HSE gives monoclinic Ca5Sn2As6 (space group C2/m, no. 12) a theoretical direct band gap of 1.54 eV and a bandgap calculated with spin–orbit coupling (SOC) of 1.26 eV.
r²SCAN gives rhombohedral Ti13C12 (space group R-3, no. 148) a mass density of 4.82 g/cm³, an E_compound − E_competing phases of 8 meV atom⁻¹, an E_coh of 7.07 eV per atom and a DOS at the Fermi level of 0.20 per eV per atom.
r²SCAN predicts that LaNiZn (space group C2/m) has a volume per atom of 20.4 A^3/atom.
r2SCAN+rVV10 predicts that the (10-14) surface of CaSnAs2 (space group R-3m) has a WF of 4.39 eV.
HSE predicts that Li2CaZrF8 (space group P-1) has an enthalpy of formation of -3.62 eV per atom.
HSE predicts that monoclinic Ga4Al2O9 (space group C2/m, no. 12) has a theoretical energy gap of 4.79 eV.
r2SCAN+rVV10 predicts that La4Si2PO8Cl (space group Pnma) has a mass density of 5.22 g/cm³, an E_compound − E_competing phases of 36 meV atom⁻¹ and an E_coh of 6.69 eV per atom.
r2SCAN+U predicts that Co3V8O24 (space group P-1) has a mass density of 4.04 g/cm³ and an E_compound − E_competing phases of 43 meV atom⁻¹.
r2SCAN+rVV10 gives a (0001)-oriented trigonal GeSiTe3 surface (space group P-31m, no. 162) a surface energy γ of 0.17 J/m2.
r²SCAN predicts that a (101)-oriented orthorhombic RhIrSb surface (space group Pnma, no. 62) has a WF of 4.68 eV.
r2SCAN+rVV10 gives (H3O)6Sn2SbCl18·24H2O (space group P-1) (no spin) a mass density of 1.99 g/cm³, an E_coh of 3.41 eV per atom and a DOS at the Fermi level of 0.095 per eV per atom.
r2SCAN+rVV10 gives hexagonal Ca3MgSnTe5 (space group P63mc, no. 186) a volume per atom of 30.9 A^3/atom.
r²SCAN predicts that a (0001)-oriented rhombohedral Zr4O2N3 surface (space group R-3m, no. 166) has a WF of 4.30 eV.
r2SCAN+rVV10 predicts that a (101)-oriented triclinic Sb2TeSe3 surface (space group P1, no. 1) has a surface energy γ of 0.17 J/m2.
r²SCAN gives triclinic KNa3Pd10P20 (space group P-1, no. 2) a volume per atom of 17.4 A^3/atom.
r²SCAN gives tetragonal LaPdNH2 (space group P4/mmm, no. 123) (face: (0 0 1)) a {001} Wulff area fraction of 11 %.
a search for hops corrected in HSE06 (with a learned potential, which alone relaxed some or all structures) predicts that zeta-diniobium pentoxide (ion: Cu, by: interstitial, directions: 1) has a HSE06 diffusion barrier for interstitial copper along the most favourable path of 1.32 eV.
HSEsol predicts that orthorhombic Cs17Pr18AuS36 (space group Amm2, no. 38) has a mass density of 4.58 g/cm³ and an E_compound − E_competing phases of 21 meV atom⁻¹.
r2SCAN+rVV10 gives PbHf2SnSe2S4 (space group Pmn21) an enthalpy of formation of -1.29 eV per atom.
r2SCAN+rVV10 predicts that Sn2SeS (space group Pmc21) has a mass density of 5.58 g/cm³, an E_compound − E_competing phases of 5 meV atom⁻¹ and an E_coh of 3.67 eV per atom.
r2SCAN+rVV10 gives rhombohedral ScInSi2Se6 (space group R3, no. 146) a net magnetization of 0.00 μB/atom.
HSE predicts that tetragonal RbIr4GaAl2Ge (space group I4mm, no. 107) has a theoretical energy gap of 0.00 eV.
r²SCAN gives BeGeAs2 (space group Pca21) a compression modulus of 77 GPa.
r²SCAN gives a (111)-oriented orthorhombic Cs2SnS3 surface (space group Cmcm, no. 63) a surface energy γ of 0.15 J/m2.
r²SCAN predicts that Ga8Ti7OsO28 (space group P1) (remark: the magnetic order is undecided) has a maximum local magnetic moment of 0.84 Bohr magnetons and a saturation magnetization of 0.04 T.
r2SCAN+rVV10 predicts that tetragonal K3TlTiO2F4 (space group I4mm, no. 107) has an enthalpy of formation of -2.86 eV per atom.
r2SCAN+rVV10 predicts that a (0001)-oriented rhombohedral NaCdAs7O18 surface (space group R3m, no. 160) (remark: may be polar) has a surface energy γ of 0.96 J/m2.
As measured, Al2SiO5 (sillimanite, Pnma) has a bulk modulus of 170.8 GPa (298 K, adiabatic, isotropic average). r²SCAN gives monoclinic Al2SiO5 (space group C2/m, no. 12) a compression modulus of 178 GPa.
In experiments on CdTe (F-43m), the shear modulus is 13.9 GPa (polycrystal) and the Young's modulus is 36.5 GPa. r2SCAN+rVV10 gives orthorhombic cadmium(II) telluride (space group Pbca, no. 61) a modulus of rigidity of 11 GPa and a Young's modulus E of 25 GPa.
r²SCAN predicts that tetragonal LaHf2Os2 (space group I4/mmm, no. 139) has an enthalpy of formation of -0.39 eV per atom.
r2SCAN, against HSE06's band edges predicts that Vac_{O} in orthorhombic Ti2SnO6 (space group Fddd, no. 70) has an oxygen vacancy donor level below the conduction band minimum of 1.35 eV and a trap depth of the deepest defect level, relative to the nearest band edge of 1.35 eV.
band alignment (HSE06, as a correction to r2SCAN) gives a (001)-oriented tetragonal LaMg2TaO6 surface (space group P42/n, no. 86) (against: GaAs) (remark: about 1.8 eV more on a face of like energy) a hole barrier height Φh from GaAs (HSE06) of 0.80 eV.